Calculated properties

ZnBi2O4(010) (C2/m), 8.5-Å-thick slab
functional: HSE12s+SOC
remark: doubtful: it includes the strain energy of another functional's geometry
γ_surf: 0.54 J m-2

Sc2AsSe(11-20) (R-3m), 3.8-Å-thick slab
functional: r2SCAN+SOC
remark: doubtful: it includes the strain energy of another functional's geometry
γ_surf: 1.08 J m-2

MgTi4InN2(11-20) (P-6m2), 4.6-Å-thick slab
functional: DFT-HSE06
remark: doubtful: it includes the strain energy of another functional's geometry
γ_surf: 1.91 J m-2

Pd8SnAs2 (P-1), (100) surface, 8.9 Å film
functional: PET-MAD-S 1.6 (machine-learned potential)
γ_surf: 1.23 J m-2

ordered Cd0.6Zn0.4Se0.2Te0.8(100) (I-4m2), 6.6-Å-thick slab
functional: DFT (LDA)
remark: doubtful: it includes the strain energy of another functional's geometry
γ_surf: 0.42 J m-2

CoSn2 (I4/mcm), (101) surface, 6.1 Å film
functional: r2SCAN+rVV10
remark: doubtful: it includes the strain energy of another functional's geometry
γ_surf: 1.02 J m-2

Nb8Ni(100) (I4/mmm), 4.8-Å-thick slab
functional: PET-OMat-S (machine-learned potential)
γ_surf: 2.36 J m-2

MgCd4Se5 (I-4), (100) surface, 14.4 Å film
functional: BEEF-vdW
remark: doubtful: it includes the strain energy of another functional's geometry
γ_surf: 0.61 J m-2

Co3Si(100) (Pmmn), 7.9-Å-thick slab
functional: PET-OMat-S (machine-learned potential)
γ_surf: 1.88 J m-2

RuPdP(110) (F-43m), 5.9-Å-thick slab
functional: MACE-MPA-0 (machine-learned potential)
γ_surf: 1.38 J m-2

Hf4FeSi (P4/mcc), (101) surface, 4.1 Å film
functional: r2SCAN+rVV10
γ_surf: 2.27 J m-2

Ga6PAs5(010) (Cm), 17.9-Å-thick slab
functional: DFT-r2SCAN
γ_surf: 0.73 J m-2

Mg2Si(10-10) (P-62m), 12.2-Å-thick slab
functional: DFT (LDA)
remark: doubtful: it includes the strain energy of another functional's geometry
γ_surf: 0.97 J m-2

Mg3PdZn(110) (C2/m), 8.7-Å-thick slab
functional: DFT-r2SCAN
γ_surf: 0.93 J m-2

Ca2Ag(10-10) (P-62m), 14.1-Å-thick slab
functional: DFT-PBEsol
γ_surf: 0.59 J m-2

Ni5Si(10-10) (P-62m), 11.0-Å-thick slab
functional: DFT-r2SCAN
γ_surf: 2.62 J m-2

Ag2CuSbTe4(100) (I-42m), 15.5-Å-thick slab
functional: HISS
remark: doubtful: it includes the strain energy of another functional's geometry
γ_surf: 0.42 J m-2

Ni6In2C (Fm-3m), (111) surface, 13.0 Å film
functional: DFT-r2SCAN
γ_surf: 1.43 J m-2

CdZn2S3 (P31m), (10-10) surface, 17.5 Å film
functional: r2SCAN+D3(BJ)-ATM
γ_surf: 0.55 J m-2

ordered Hg0.6Zn0.4Te(100) (Imm2), 6.7-Å-thick slab
functional: HSE12
remark: doubtful: it includes the strain energy of another functional's geometry
γ_surf: 0.20 J m-2

α-NiS(10-10), 5.9-Å-thick slab
functional: DFT (LDA)
γ_surf: 0.81 J m-2

SrAg3Ga2(110) (C2/m), 8.2-Å-thick slab
functional: DFT-HSE06
remark: doubtful: it includes the strain energy of another functional's geometry
γ_surf: 0.84 J m-2

Ti2GaGe3 (Amm2), (010) surface, 10.9 Å film
functional: PET-OMAD-S (machine-learned potential)
γ_surf: 1.74 J m-2

Sc2SiSe(001) (Cmcm), 3.7-Å-thick slab
functional: r2SCAN+SOC
remark: doubtful: it includes the strain energy of another functional's geometry
γ_surf: 1.25 J m-2